Calculated properties

r²SCAN predicts that CsPu(SO4)2 (space group P-1) has an electron band mass of 30.00 m_0.
r²SCAN predicts that Hf2TaCo (space group P4/mmm) has a number of electrons in occupied 5d states per Hf atom of 3.1, a hafnium 5d band centre (filled states only, Fermi level at zero) of -2.22 eV, a number of electrons in occupied 5d states per Ta atom of 4.0, a tantalum 5d band centre (filled states only, Fermi level at zero) of -1.79 eV, a number of electrons in occupied 3d states per Co atom of 7.8 and a cobalt 3d band centre (filled states only, Fermi level at zero) of -2.42 eV.